First-principles data

ordered Ga$_{0.75}$Al$_{0.25}$P (Amm2), under an applied pressure of 4.5 GPa by HSE06@PBE => calculated band gap 2.18 eV